1. Si7C in C2/m, neutral Si vacancy (site 5 of 7), 32-atom cell, Si-rich: revTPSS (remark: doubtful: it includes the strain energy of another functional's geometry) E_form 2.15 eV
2. ReNCl4 (rhenium nitride tetrachloride) in I4, neutral chlorine-on-nitrogen antisite (Cl_{N}), 24-atom cell, chemical potentials of the pure elements: rev-vdW-DF2 E_form -0.83 eV
3. zinc-blende InSb in F-43m, neutral In vacancy, 32-atom cell, Sb-rich: LDA (remark: doubtful) E_form 2.13 eV
4. TiSiGe in P2/c, neutral silicon vacancy (V_{Si}), 24-atom cell, chemical potentials of the pure elements: PBEsol E_form 2.41 eV
5. NaLiBa6N2 (sodium lithium barium nitride) in P-6m2, neutral barium interstitial (Ba_{i}), 30-atom cell, chemical potentials of the pure elements: WC (remark: doubtful: it includes the strain energy of another functional's geometry) E_form 1.11 eV
6. Cd3ZnSe2Te2 in P3m1, neutral tellurium-on-selenium antisite (Te_{Se}) (next to 3 Cd and 1 Zn), 32-atom cell, chemical potentials of the pure elements: MACE-MPA-0 (machine-learned potential) E_form 0.42 eV
7. Y2Sc3InN6 (yttrium scandium indium nitride) in Cm, neutral indium-on-yttrium antisite (In_{Y}) (site 1 of 2), 24-atom cell, chemical potentials of the pure elements: PET-OMat-S (machine-learned potential) E_form 4.10 eV
8. K3Ta2NbO9 (potassium tantalum niobium oxide) in P-3m1, neutral tantalum vacancy (V_{Ta}), 30-atom cell, chemical potentials of the pure elements: LDA (remark: doubtful: it includes the strain energy of another functional's geometry) E_form 18.01 eV
9. Ga2AlPAs2 in Pm, neutral arsenic-on-gallium antisite (As_{Ga}) (site 3 of 4), 24-atom cell, chemical potentials of the pure elements: PBEsol+D3(BJ) (remark: doubtful: it includes the strain energy of another functional's geometry) E_form 2.10 eV
10. ScTaInC (scandium tantalum indium carbide) in P-6m2, neutral tantalum vacancy (V_{Ta}), 32-atom cell, chemical potentials of the pure elements: MACE-MPA-0 (machine-learned potential) E_form 3.61 eV
11. K3P (potassium phosphide) in P63/mmc, neutral phosphorus vacancy (V_{P}), 24-atom simulation cell, K-rich chemical potentials: SCAN (remark: doubtful: it includes the strain energy of another functional's geometry) E_form 1.73 eV
12. CuP2 (copper diphosphide) in P21/c, neutral phosphorus-on-copper antisite (P_{Cu}), 24-atom simulation cell, P-rich chemical potentials: PBE E_form 2.10 eV
13. Li2In2SeS3 in C2, neutral selenium-on-sulfur antisite (Se_{S}) (site 2 of 2), 48-atom cell, chemical potentials of the pure elements: r2SCAN+D3(BJ) E_form 0.33 eV
14. W2MoSi6 (tungsten molybdenum silicide) in Fmmm, neutral silicon vacancy (V_{Si}) (next to 3 Mo, 5 Si and 2 W), 27-atom cell, chemical potentials of the pure elements: optB88-vdW (remark: doubtful: it includes the strain energy of another functional's geometry) E_form 2.26 eV
15. TaSiC2 in P3m1, neutral tantalum vacancy (V_{Ta}) (site 2 of 3), 36-atom cell, chemical potentials of the pure elements: PW91 (remark: doubtful: it includes the strain energy of another functional's geometry) E_form 3.59 eV
16. CoC2N2S2 in C2/m, neutral nitrogen vacancy (V_{N}), 28-atom cell, chemical potentials of the pure elements: rev-vdW-DF2 (remark: doubtful) E_form 1.68 eV
17. CuIn2O4 (copper indium oxide) in Fd-3m, neutral indium interstitial (In_{i}), 28-atom cell, chemical potentials of the pure elements: LDA (remark: doubtful: it includes the strain energy of another functional's geometry) E_form -3.13 eV
18. LaLuRh6B4 (lanthanum lutetium rhodium boride) in P6/mmm, neutral lutetium-on-rhodium antisite (Lu_{Rh}), 36-atom cell, chemical potentials of the pure elements: r2SCAN E_form 1.55 eV
19. cubic Laves phase LaRu2, neutral ruthenium-on-lanthanum antisite (Ru_{La}), 24-atom simulation cell, Ru-rich chemical potentials: PET-OMat-S (machine-learned potential) E_form 2.33 eV
20. Ti4Pt4Ge3Si in Amm2, neutral germanium vacancy (V_{Ge}) (site 2 of 2), 24-atom cell, chemical potentials of the pure elements: PBE (remark: doubtful: it includes the strain energy of another functional's geometry) E_form 3.53 eV
21. LiNiP2O7 in C2, neutral phosphorus vacancy (V_{P}), 33-atom cell, chemical potentials of the pure elements: r2SCAN E_form 10.83 eV
22. MoWS3Se in P3m1, neutral selenium-on-molybdenum antisite (Se_{Mo}) (next to 6 S), 36-atom cell, chemical potentials of the pure elements: PBE+D3(BJ) E_form 5.86 eV
23. α-zirconium in P63/mmc, neutral hydrogen interstitial (H_{i}), 36-atom cell, chemical potentials of the pure elements: PBE E_form -0.42 eV
24. HgZnSeSO8 in Pm, neutral hydrogen interstitial (H_{i}), 24-atom cell, chemical potentials of the pure elements: LDA (remark: doubtful: it includes the strain energy of another functional's geometry) E_form -0.74 eV